Q: What does PBE+D3(BJ) give for a sheet of Sn2Ge2SeS7 (remark: doubtful: it includes the strain energy of another functional's geometry)?
A: The mixing enthalpy ΔH_mix with respect to SnGeSe₄ and SnGeS₄ in the same 2D structure is 0.347 meV per atom.